DFT results

SrV3O7 (Pmmn)
functional: r2SCAN+U
crystal density: 3.92 g/cm³
energy relative to the most stable decomposition products: 10 meV atom⁻¹

NaCaP (F-43m, #216)
functional: r2SCAN+rVV10
total magnetic moment per atom: 0.00 μB per atom

VP2O7 (P21)
functional: DFT (HSE06)
HSE06 generalized Kohn–Sham gap underlying the G₀W₀ calculation: 2.80 eV

TiPN3 (C2/c, #15)
functional: r²SCAN
crystal density: 4.08 g/cm³
energy relative to the most stable decomposition products: 76 meV atom⁻¹
atomization energy per atom: 5.51 eV/atom